r²SCAN with HSE06 band edges predicts that cobalt at an interstitial site (Co<sub>i</sub>) in beta-gallium oxide (remark: a lower state may be missing; an unsure finite-size correction; such peaks were too low in GaN) has a photoluminescence peak energy for radiative recombination of a conduction-band electron with the defect in charge state +3 of 1.78 eV. r²SCAN with HSE06 band edges gives tungsten at an interstitial site (W<sub>i</sub>) in tetragonal ZrSiO<sub>4</sub> (zirconium silicate) [No. 141] (remark: a lower state may be missing; an unsure finite-size correction; such peaks were too low in GaN) a photoluminescence peak energy for radiative recombination of a conduction-band electron with the defect in charge state +5 of 2.77 eV. r²SCAN with HSE06 band edges predicts that an iridium dopant on a tantalum site (Ir<sub>Ta</sub>) in B-tantalum pentoxide [No. 15] (remark: such peaks were too low in GaN) has a photoluminescence peak energy for radiative recombination of a conduction-band electron with the defect in charge state 0 of 1.65 eV. r²SCAN with HSE06 band edges predicts that a boron dopant on an oxygen site (B<sub>O</sub>) in polar orthorhombic hafnium oxide [No. 29] (lattice site of multiplicity 4 and Wyckoff letter a, bonded to 3 Hf and 1 O, bond lengths averaging 2.21 Å) (remark: such peaks were too low in GaN) has a photoluminescence peak energy for radiative recombination of a conduction-band electron with the defect in charge state +4 of 1.49 eV. r²SCAN with HSE06 band edges gives a tungsten dopant on an aluminum site (W<sub>Al</sub>) in monoclinic Al<sub>7</sub>ScN<sub>8</sub> [No. 8] (ordered alloy, Wyckoff position 2a, coordinated by 4 N at an average distance of 1.91 Å) (remark: such peaks were too low in GaN) a photoluminescence peak energy for radiative recombination of a conduction-band electron with the defect in charge state +2 of 2.15 eV. r²SCAN+rVV10 with HSE06 band edges gives a tungsten dopant on a germanium site (W<sub>Ge</sub>) in cristobalite-like germanium diselenide [No. 122] (remark: such peaks were too low in GaN) a photoluminescence peak energy for radiative recombination of a conduction-band electron with the defect in charge state +1 of 1.23 eV. r²SCAN+rVV10 with HSE06 band edges predicts that a hydrogen dopant on a selenium site (H<sub>Se</sub>) in γ-indium monoselenide (substitutional site 3a, coordination number 3 with In ligands, mean bond length at the site 2.65 Å) (remark: such peaks were too low in GaN; this method missed its lab check on levels) has a luminescence band maximum for radiative capture of a hole by the defect with charge -1 of 0.35 eV. r²SCAN+rVV10 with HSE06 band edges gives an indium dopant on a boron site (In<sub>B</sub>) in h-boron nitride (remark: a charge may not be stable; such peaks were too low in GaN) a luminescence band maximum for radiative capture of a hole by the defect with charge -1 of 2.95 eV. r²SCAN with HSE06 band edges predicts that a copper dopant on a titanium site (Cu<sub>Ti</sub>) in anatase titanium dioxide (remark: such peaks were too low in GaN; this method missed its lab check on levels) has a luminescence band maximum for radiative capture of a hole by the defect with charge -2 of 1.12 eV. r²SCAN with HSE06 band edges + a polaron self-interaction correction gives aluminum at an interstitial site (Al<sub>i</sub>) in monoclinic zirconia (remark: a lower state may be missing; a charge may not be stable; such peaks were too low in GaN) a luminescence band maximum for radiative capture of a hole by the defect with charge +2 of 3.27 eV. r²SCAN with HSE06 band edges gives an iron dopant on a silicon site (Fe<sub>Si</sub>) in β-silicon nitride (remark: such peaks were too low in GaN; this method missed its lab check on levels) a luminescence band maximum for radiative capture of a hole by the defect with charge -2 of 3.48 eV. r²SCAN with HSE06 band edges + a polaron self-interaction correction predicts that chlorine at an interstitial site (Cl<sub>i</sub>) in cubic yttrium oxide [No. 206] (remark: a lower state may be missing; the guest may have taken a host atom's site; a charge may not be stable; such peaks were too low in GaN) has a photoluminescence peak energy for radiative recombination of a conduction-band electron with the defect in charge state 0 of 2.54 eV.